Simulation summary

1. CaLiCl3 [Cmc2_1, No. 36]: r2SCAN+D3(BJ) crystal density 2.323 g/cm^3, average nearest-neighbor distance ⟨dNN⟩ 2.449 Å, length of lattice vector a 4.799 Å, lattice constant b 14.45 Å, lattice parameter c 6.324 Å, mean bond length between the Ca site and its 4 nearest neighbours 2.765 Å
2. PbTaBa2O6 [P4/mmm, No. 123]: DFT (r2SCAN) crystal density 8.150 g/cm^3, average nearest-neighbor distance ⟨dNN⟩ 2.233 Å, length of lattice vector a 4.221 Å, lattice parameter c 8.676 Å, mean bond length between the Pb site and its 6 nearest neighbours 2.210 Å
3. In3Ba [Pm-3m, No. 221]: DFT-PBEsol crystal density 6.755 g/cm^3, average nearest-neighbor distance ⟨dNN⟩ 3.473 Å, length of lattice vector a 4.911 Å, mean bond length between the Ba site and its 12 nearest neighbours 3.473 Å
4. Al5Au4 [P-1, No. 2]: DFT (r2SCAN) crystal density 10.40 g/cm^3, average nearest-neighbor distance ⟨dNN⟩ 2.643 Å, length of lattice vector a 4.970 Å, lattice constant b 5.175 Å, lattice parameter c 7.096 Å, mean bond length between the Au site and its 12 nearest neighbours 2.877 Å
5. CGeSi [P-3m1, No. 164]: DFT (r2SCAN) crystal density 3.842 g/cm^3, average nearest-neighbor distance ⟨dNN⟩ 2.066 Å, length of lattice vector a 3.609 Å, lattice parameter c 8.640 Å, mean bond length between the C site and its 4 nearest neighbours 2.087 Å
6. AgNbO3 [C2/m]: DFT (r2SCAN) crystal density 6.230 g/cm^3, average nearest-neighbor distance ⟨dNN⟩ 1.973 Å, length of lattice vector a 10.41 Å, lattice constant b 3.772 Å, lattice parameter c 6.882 Å, conventional unit cell angle β 101.1 deg [experiment: AgNbO3 (phase not stated): density = 6.8 g/cm³ (theoretical (X-ray) density)]
7. Ni3Co4 [I4/mmm, No. 139]: DFT-PBEsol crystal density 9.423 g/cm^3, average nearest-neighbor distance ⟨dNN⟩ 2.438 Å, length of lattice vector a 2.443 Å, lattice parameter c 24.31 Å, mean bond length between the Ni site and its 12 nearest neighbours 2.453 Å
8. Au2Ti [P6/mmm, No. 191]: DFT-PBEsol crystal density 14.58 g/cm^3, average nearest-neighbor distance ⟨dNN⟩ 2.685 Å, length of lattice vector a 4.611 Å, lattice parameter c 2.732 Å, mean bond length between the Ti site and its 14 nearest neighbours 2.955 Å
9. AsSeO [I4/mmm, No. 139]: DFT (r2SCAN) crystal density 5.679 g/cm^3, average nearest-neighbor distance ⟨dNN⟩ 2.208 Å, length of lattice vector a 3.665 Å, lattice parameter c 14.79 Å, mean bond length between the As site and its 4 nearest neighbours 2.149 Å
10. Nb2MoRu [P4/mmm]: DFT (r2SCAN) crystal density 9.785 g/cm^3, average nearest-neighbor distance ⟨dNN⟩ 2.758 Å, length of lattice vector a 3.192 Å, lattice parameter c 6.374 Å, mean bond length between the Ru site and its 14 nearest neighbours 2.952 Å
11. RhNiF6 [P-31c, No. 163]: DFT (r2SCAN) crystal density 5.011 g/cm^3, average nearest-neighbor distance ⟨dNN⟩ 1.937 Å, length of lattice vector a 4.817 Å, lattice parameter c 9.088 Å, mean bond length between the Ni site and its 6 nearest neighbours 1.970 Å
12. SnIn3Au12 [P4/mmm, No. 123]: DFT (r2SCAN) crystal density 15.82 g/cm^3, average nearest-neighbor distance ⟨dNN⟩ 2.957 Å, length of lattice vector a 4.184 Å, lattice parameter c 16.95 Å, mean bond length between the Au site and its 12 nearest neighbours 2.971 Å
13. CoTeBr [P3m1, No. 156]: r2SCAN+rVV10 crystal density 6.276 g/cm^3, average nearest-neighbor distance ⟨dNN⟩ 2.506 Å, length of lattice vector a 3.598 Å, lattice parameter c 6.289 Å, mean bond length between the Co site and its 6 nearest neighbours 2.508 Å
14. Zn2TlKP2 [P-3m1, No. 164]: DFT-PBEsol crystal density 5.195 g/cm^3, average nearest-neighbor distance ⟨dNN⟩ 2.671 Å, length of lattice vector a 4.022 Å, lattice parameter c 9.950 Å, mean bond length between the K site and its 18 nearest neighbours 3.637 Å
15. La2AsSe [C2/c]: DFT (r2SCAN) crystal density 6.149 g/cm^3, average nearest-neighbor distance ⟨dNN⟩ 3.047 Å, length of lattice vector a 8.703 Å, lattice constant b 17.40 Å, lattice parameter c 7.535 Å, conventional unit cell angle β 125.2 deg
16. Cu2Zn3Ga3 [R32]: DFT-PBEsol crystal density 7.765 g/cm^3, average nearest-neighbor distance ⟨dNN⟩ 2.493 Å, length of lattice vector a 6.859 Å, lattice parameter c 8.383 Å, mean bond length between the Cu site and its 12 nearest neighbours 2.710 Å